PET-OMAD-S (machine-learned potential) predicts that ordered LiTa$_{0.5}$Nb$_{0.5}$O$_3$ (R3) ((0001) biaxial strain, ε = +1.2%) has an energy relative to the unstrained cell of 1.995 meV/atom and a mean in-plane stress, positive in tension of 2.487 GPa. PET-OMAD-S (machine-learned potential) predicts that a sheet of PbZrBr$_6$ (in-plane ε$_{xx}$ = ε$_{yy}$ = +3%) has an energy relative to the unstrained cell of 4.924 meV/atom and a mean in-plane stress, positive in tension of 0.459 N/m. SevenNet-0 (machine-learned potential) predicts that Al$_2$GeSiO$_7$ (Cm) ((001) biaxial strain, ε = -0.5%) has an energy relative to the unstrained cell of 0.406 meV/atom and a mean in-plane stress, positive in tension of -1.223 GPa. WC predicts that ordered Sn$_{0.25}$Si$_{0.25}$Ge$_{0.5}$ (Cm) ((001) biaxial strain, ε = +1%) has an energy relative to the unstrained cell of 2.034 meV/atom and a mean in-plane stress, positive in tension of 1.231 GPa. SevenNet-l3i5 (machine-learned potential) predicts that In3AlSb4 (Pm) (-2% uniaxial strain along [100]) has an energy relative to the unstrained cell of 1.626 meV/atom and a uniaxial stress, positive in tension of -0.737 GPa. DFT-PBEsol gives CoNi$_7$SiGe$_7$ (Cm) ((100) biaxial strain, ε = +1.5%) an energy relative to the unstrained cell of 2.985 meV/atom and a mean in-plane stress, positive in tension of 2.626 GPa. DFT-PBE gives ordered Sn$_{0.2}$Ge$_{0.8}$Te (Cm) (+2.4% (001) biaxial strain, out-of-plane dimension fixed) an energy relative to the unstrained cell of 9.303 meV/atom and a mean in-plane stress, positive in tension of 2.098 GPa. MACE-MPA-0 (machine-learned potential) gives murdochite-type Ni$_6$MnO$_8$ (-0.5% strain applied along the [110] axis) (remark: not the ground state) an energy relative to the unstrained cell of 0.196 meV/atom and a uniaxial stress, positive in tension of -1.207 GPa. MACE-MPA-0+D3(BJ) (machine-learned potential) gives ordered Mg$_{0.5}$Zn$_{0.5}$SiO$_3$ (C2/c) (applied [100]–[010] shear of +0.75%) an energy relative to the unstrained cell of 0.122 meV/atom and a shear stress of 0.466 GPa. vdW-DF gives magnesium iodide (MgI$_2$) (R$\bar{3}$m) ((0001) biaxial strain, ε = -2.4%) an energy relative to the unstrained cell of 7.986 meV/atom and a mean in-plane stress, positive in tension of -1.512 GPa. PET-OMAD-S (machine-learned potential) predicts that ordered Ta$_{0.5}$Nb$_{0.5}$Mo$_2$P$_3$ (Cm) ((100) biaxial strain, ε = -4.5%) has an energy relative to the unstrained cell of 67.00 meV/atom and a mean in-plane stress, positive in tension of -16.11 GPa. GFN1-xTB (tight binding) gives ordered InP$_{0.75}$As$_{0.25}$ (Amm2) (-1% strain applied along the [001] axis) an energy relative to the unstrained cell of 0.315 meV/atom and a uniaxial stress, positive in tension of -0.384 GPa. DFT-PBE predicts that cubic barium zirconate (Pm$\bar{3}$m) ((001) biaxial strain, ε = -0.75%) has an energy relative to the unstrained cell of 1.940 meV/atom and a mean in-plane stress, positive in tension of -2.543 GPa. DFT-PBEsol predicts that BaSrHfZrO6 (Pmmm) (-0.5% uniaxial strain along [001]) has an energy relative to the unstrained cell of 0.273 meV/atom and a uniaxial stress, positive in tension of -1.173 GPa. CHGNet 0.3.0+D3(BJ) (machine-learned potential) predicts that ordered Hf$_{0.5}$Ti$_{0.5}$S$_2$ (P2/m) (applied [010]–[001] shear of +2.25%) has an energy relative to the unstrained cell of 1.217 meV/atom and a shear stress of 0.843 GPa. DFT-PBE gives a sheet of W2MoS6 (+0.8% uniaxial strain in its plane, at right angles to a shortest lattice vector) an energy relative to the unstrained cell of 0.796 meV/atom and a uniaxial stress, positive in tension of 1.084 N/m. PET-MAD-S 1.6 (machine-learned potential) gives NbW$_2$ (I4/mmm) ((001) biaxial strain, ε = -1.6%) an energy relative to the unstrained cell of 9.361 meV/atom and a mean in-plane stress, positive in tension of -5.777 GPa. MACE-MPA-0 (machine-learned potential) gives rock-salt indium nitride (+0.75% strain applied along the [001] axis) an energy relative to the unstrained cell of 0.445 meV/atom and a uniaxial stress, positive in tension of 1.446 GPa. PET-OMat-S (machine-learned potential) gives MnFe4Pd2Ni3 (P4mm) (+1.5% uniaxial strain along [100]) an energy relative to the unstrained cell of 2.122 meV/atom and a uniaxial stress, positive in tension of 2.382 GPa. PBE+D3(BJ) gives ordered Cd$_{0.5}$Zn$_{0.5}$S (P3m1) (-1.2% strain applied along the [1$\bar{1}$00] axis) an energy relative to the unstrained cell of 0.623 meV/atom and a uniaxial stress, positive in tension of -0.662 GPa. Stillinger-Weber (force field) gives Cd3Hg3S4Se2 (Cm) (+1.6% uniaxial strain along [100]) an energy relative to the unstrained cell of 1.621 meV/atom and a uniaxial stress, positive in tension of 1.255 GPa. SevenNet-0 (machine-learned potential) gives HfNbCN (P4/mmm) ((001) biaxial strain, ε = +0.5%) an energy relative to the unstrained cell of 1.169 meV/atom and a mean in-plane stress, positive in tension of 3.183 GPa. DFT-PBE gives ferroelectric LiNbO3 (R3c) (+6.75% shear strain between [1-100] and [0001]) an energy relative to the unstrained cell of 7.467 meV/atom and a shear stress of 3.289 GPa. rigid-ion Morse (force field) predicts that GeSi$_2$O$_6$ (C2) ((001) biaxial strain, ε = -0.8%) has an energy relative to the unstrained cell of 0.422 meV/atom and a mean in-plane stress, positive in tension of -0.614 GPa. DFT (LDA) predicts that HfSSe (P21/m) (-1.6% uniaxial strain along [001]) has an energy relative to the unstrained cell of 2.619 meV/atom and a uniaxial stress, positive in tension of -2.095 GPa. DFT-PBEsol predicts that ordered PbCdS$_{1.75}$Se$_{0.25}$ (Cm) (+1.2% strain applied along the [001] axis) has an energy relative to the unstrained cell of 0.123 meV/atom and a uniaxial stress, positive in tension of 0.213 GPa. DFT-PBEsol predicts that kesterite Cu2ZnSnSe4 (I-4) (-1.5% biaxial strain in the (001) plane) has an energy relative to the unstrained cell of 2.452 meV/atom. Stillinger-Weber (force field) predicts that Cd4ZnTe5 (Imm2) (-4.5% biaxial strain in the (001) plane, other dimensions held) has an energy relative to the unstrained cell of 44.70 meV/atom and a mean in-plane stress, positive in tension of -5.240 GPa. MACE-MPA-0 (machine-learned potential) gives a sheet of vanadium disulfide (VS$_2$) (in-plane ε$_{xx}$ = ε$_{yy}$ = -1.2%) an energy relative to the unstrained cell of 2.313 meV/atom and a mean in-plane stress, positive in tension of -1.073 N/m. DFT-PBE predicts that Pt3Pb2TeS (R3m) (-1% uniaxial strain along [0001]) has an energy relative to the unstrained cell of 0.279 meV/atom and a uniaxial stress, positive in tension of -0.500 GPa. DFT-PBE predicts that YSc2In3N6 (Cm) (-1.2% biaxial strain in the (001) plane) has an energy relative to the unstrained cell of 3.324 meV/atom and a mean in-plane stress, positive in tension of -3.589 GPa. DFT-PBE gives CrSi2-type HfSn$_2$ ((0001) biaxial strain, ε = +2.4%) (remark: doubtful) an energy relative to the unstrained cell of 15.81 meV/atom.